Simulation summary

According to r2SCAN, Al3PAs2 [Cc] has a hole effective mass (harmonic mean over directions) of 0.303 m_0.
At the PET-MAD-S 1.6 (machine-learned potential) level, WTiSi2 [Pm] (remark: doubtful: it relaxed to a cell whose proportions differ from the given one's by over 8%; without LO-TO splitting) shows a top zone-centre optical mode of 448 1/cm.